DFT results

trigonal AuCuSb₂ (space group P-3m1), platinum replacing copper, 1 in 9
functional: PBEsol
energy of substitution: -0.90 eV